Calculated properties

AlY3Zn2 (space group P-3m1)
functional: r²SCAN+rVV10
density: 5.16 g/cm³
energy above competing phases: 4 meV/atom
cohesive energy: 3.77 eV/atom
states at Fermi level: 0.70 per eV per atom

lanthanum nickel manganese oxide (space group P21/c)
functional: r²SCAN+U
density: 6.93 g/cm³
energy above competing phases: -49 meV/atom

LiO2Ta (space group P63/mmc)
functional: r2SCAN meta-GGA
density: 9.64 g/cm³
energy above competing phases: -28 meV/atom
cohesive energy: 6.36 eV/atom

B16Nb15Si (space group Cmm2)
functional: r2SCAN meta-GGA
density: 7.34 g/cm³
energy above competing phases: 98 meV/atom
cohesive energy: 6.99 eV/atom
states at Fermi level: 0.18 per eV per atom

SeTe2Zn3 (space group Cc)
functional: r²SCAN+rVV10
density: 5.62 g/cm³
energy above competing phases: 13 meV/atom
cohesive energy: 2.75 eV/atom

HfLa4N5 (space group I4)
functional: r2SCAN meta-GGA
density: 7.80 g/cm³
energy above competing phases: 27 meV/atom
cohesive energy: 6.22 eV/atom
states at Fermi level: 0.21 per eV per atom

AuBe15Ge16P32 (space group P-4)
functional: r2SCAN meta-GGA
density: 3.65 g/cm³
energy above competing phases: 20 meV/atom
cohesive energy: 3.91 eV/atom
states at Fermi level: 0.17 per eV per atom

As4Cd2Si (space group Pnma)
functional: r2SCAN meta-GGA
density: 5.41 g/cm³
energy above competing phases: 6 meV/atom
cohesive energy: 2.79 eV/atom

ordered Ge0.125Si0.875 (space group P-43m)
functional: r2SCAN meta-GGA
density: 2.73 g/cm³
energy above competing phases: 4 meV/atom
cohesive energy: 4.57 eV/atom

MgNaSb (space group P4/nmm)
functional: r2SCAN meta-GGA
density: 3.43 g/cm³
energy above competing phases: -119 meV/atom
cohesive energy: 2.44 eV/atom

LaSn2 (space group Cmmm)
functional: r2SCAN meta-GGA
density: 7.01 g/cm³
energy above competing phases: 15 meV/atom
cohesive energy: 4.20 eV/atom
states at Fermi level: 0.44 per eV per atom

AgCdCuS4Si (space group I-4)
functional: r2SCAN meta-GGA
density: 4.44 g/cm³
energy above competing phases: 11 meV/atom
cohesive energy: 3.64 eV/atom

perovskite-type BLuRh3
functional: DFT (PBEsol)
density: 11.74 g/cm³
energy above competing phases: -48 meV/atom
states at Fermi level: 0.71 per eV per atom

Co5Ni (space group P-62m)
functional: r2SCAN meta-GGA
density: 9.23 g/cm³
energy above competing phases: 23 meV/atom
cohesive energy: 4.71 eV/atom
states at Fermi level: 0.84 per eV per atom

N4Sc3Zr (space group Cmmm)
functional: r2SCAN meta-GGA
density: 5.08 g/cm³
energy above competing phases: -1 meV/atom
cohesive energy: 6.77 eV/atom
states at Fermi level: 0.15 per eV per atom

Ge11PtTa18 (space group C2)
functional: r2SCAN meta-GGA
density: 14.22 g/cm³
energy above competing phases: 70 meV/atom
cohesive energy: 6.75 eV/atom
states at Fermi level: 0.45 per eV per atom